Simulation summary

Within r2SCAN, In₃CuNi [Imma] is found to have an occupation n_5p per In atom of 2.2 and an occupied In 5p band centre relative to EF of -3.77 eV.